{"compound": "cubic Laves phase Cu2Mg", "method": "revPBE", "D(E) averaged from about 0.4 eV below to about 0.4 eV above E_F [states/eV per atom]": 0.384}
{"compound": "Sn2Si3C4Ge", "space_group": "Cm, No. 8", "system": "neutral interstitial Kr, 30-atom cell", "method": "PBEsol", "D(E) averaged from about 0.4 eV below to about 0.4 eV above E_F [states/eV per atom]": 0.132}
{"compound": "TiHf2CN2", "space_group": "Imm2, No. 44", "method": "WC", "D(E) averaged from about 0.4 eV below to about 0.4 eV above E_F [states/eV per atom]": 0.304}
{"compound": "L10 PtPd", "method": "LAK", "D(E) averaged from about 0.4 eV below to about 0.4 eV above E_F [states/eV per atom]": 1.535, "ΔH_mix from the Fm-3m end members Pd and Pt [meV atom⁻¹]": -40.78}
{"compound": "V3CN2", "space_group": "P-3m1, No. 164", "method": "rSCAN", "D(E) averaged from about 0.4 eV below to about 0.4 eV above E_F [states/eV per atom]": 0.716}
{"compound": "SnSiGe2", "space_group": "Pmm2", "method": "AM05", "D(E) averaged from about 0.4 eV below to about 0.4 eV above E_F [states/eV per atom]": 0.054, "enthalpy of mixing ΔH_mix from the Pmma end members SnGe and SiGe [meV atom⁻¹]": 46.09}
{"compound": "Al4CuRu", "space_group": "R-3m, No. 166", "system": "neutral missing Ru atom, 24-atom cell", "method": "PBEsol", "D(E) averaged from about 0.4 eV below to about 0.4 eV above E_F [states/eV per atom]": 0.392}
{"compound": "Cd3S2Te", "space_group": "C2/m, No. 12", "method": "r²SCAN", "D(E) averaged from about 0.4 eV below to about 0.4 eV above E_F [states/eV per atom]": 0.100}
{"compound": "NbGe2", "space_group": "P6222", "method": "rSCAN", "D(E) averaged from about 0.4 eV below to about 0.4 eV above E_F [states/eV per atom]": 0.347}
{"compound": "Zr6CN5", "space_group": "P2/m", "system": "neutral Zr vacancy (site 2 of 4), 24-atom cell", "method": "PBE", "D(E) averaged from about 0.4 eV below to about 0.4 eV above E_F [states/eV per atom]": 0.243}
{"compound": "Cd6S5Se", "space_group": "P-3m1, No. 164", "system": "S-site As (site 2 of 3), 1 in 15", "method": "PBE+D3", "remark": "doubtful", "D(E) averaged from about 0.4 eV below to about 0.4 eV above E_F [states/eV per atom]": 0.184}
{"compound": "TiTaV2C4", "space_group": "P2/c, No. 13", "system": "vanadium-site Cr (site 2 of 2), 25% Cr", "method": "PBE", "D(E) averaged from about 0.4 eV below to about 0.4 eV above E_F [states/eV per atom]": 0.438, "spin polarisation of the electronic states near the Fermi level [%]": 3.45, "total magnetic moment per cell [Bohr magnetons]": 1.287, "largest single-site spin moment (m_max) [Bohr magnetons]": 1.227}